DFT (PBEsol) predicts that Ge substituting for Ga in Ir4In5Ga3 (P-43m) (1 in 6) has a substitution energy of 0.2 eV. MACE-MPA-0+D3(BJ) (machine-learned potential) predicts that niobium on the tungsten site in MoWS$_3$Se (P3m1, #156) (1 in 4) has a substitution energy of -0.4 eV. DFT (r2SCAN) gives chlorine on the sulfur site in Zr$_2$CS MAX phase (1 in 8) a substitution energy of 1.3 eV. DFT (r2SCAN) predicts that ruthenium on the iridium site (next to 3 Ga and 6 Th) in GaIrTh (P31m, #157) (1 in 9) has a substitution energy of 1.0 eV. DFT-LDA predicts that Cd substituting for In in chalcopyrite AgInSe2 (I-42d) (1 in 8) (remark: doubtful: it includes the strain energy of another functional's geometry) has a substitution energy of 0.7 eV. DFT (PBE) gives germanium on the antimony site (next to 4 Bi, 2 Sb and 6 Yb) in BiYbSb (Amm2, #38) (1 in 12) a substitution energy of 0.4 eV. DFT (PBE) predicts that Sb substituting for Te (site 4 of 5) in W2Mo2Te5SSe2 (Cm) (1 in 10) (remark: doubtful: it includes the strain energy of another functional's geometry) has a substitution energy of 1.1 eV. MS2 predicts that tin on the germanium site (next to 6 Pd and 3 Ti) in PdTiGe (P$\bar{6}$2m, #189) (1 in 9) (remark: doubtful: it includes the strain energy of another functional's geometry) has a substitution energy of 0.8 eV. DFT-LDA predicts that Sn substituting for Al in NaAlSi (P4/nmm) (1 in 8) (remark: doubtful: it includes the strain energy of another functional's geometry) has a substitution energy of 0.9 eV. DFT (PBEsol) predicts that Au substituting for Pt in Cs2PtC2 (P-3m1) (1 in 6) has a substitution energy of 1.1 eV. DFT (PBEsol) predicts that nitrogen on the oxygen site in rutile GeO$_2$ (1 in 16) has a substitution energy of 4.3 eV. SevenNet-l3i5 (machine-learned potential) predicts that oxygen on the carbon site in Zr$_4$C$_3$N (Pm$\bar{3}$m, #221) (1 in 12) has a substitution energy of -3.9 eV.